DFT results

compound, system, theory, remark, initial-state Al 2p binding-energy shift from the perfect crystal (mean over 2 atoms 2.7 Å from the defect's centre) [eV], "initial-state Al 2p binding-energy shift from the perfect crystal (one atom 3.5 Å from the defect's centre, the lower in value of 2 sorts there) [eV]", "initial-state Al 2p binding-energy shift from the perfect crystal (one atom 3.5 Å from the defect's centre, the higher in value of 2 sorts there) [eV]", "initial-state Al 2p binding-energy shift from the perfect crystal (one atom 4.1 Å from the defect's centre, the lower in value of 2 sorts there) [eV]", "initial-state Al 2p binding-energy shift from the perfect crystal (mean over 3 atoms 4.1 Å from the defect's centre, the higher in value of 2 sorts there) [eV]", initial-state Al 2p binding-energy shift from the perfect crystal (one atom 4.6 Å from the defect's centre) [eV]
wurtzite AlN, "Sc–Si defect pair (Sc(Al)–Si(Al)), in the q = +1 charge state", r²SCAN, "such values missed their lab check, which had only other elements", 0.60, 0.38, 0.61, 0.32, 0.59, 0.44